DFT results

cubic NbW2Ta in F-43m, on the lattice of TaW2Mo | GGA-PBE | density of states within about 0.2 eV of the Fermi level 0.616 states/eV per atom | mean Fermi velocity 7.564 10⁵ m/s